Task: estimate the HSE06 ΔSCF on r2SCAN+rVV10 geometries result for a surface Ga atom (bonded to 3 N, and to N of the adsorbate; level with the adsorbate-free surface's top heavy atom; Ga-N 1.87 to 1.96 Å, Ga-adsorbate N 2.01 Å) beside intact adsorbed Ti(NMe2)4 on clean (101̄0)-oriented GaN surface (coverage 1.01 per nm²) (remark: its lab check passed, but had no case like this; partly dissociated, with a bond stretched by over 18%).
Answer: ΔEB(Ga 2p3/2) relative to the substrate line -0.03 eV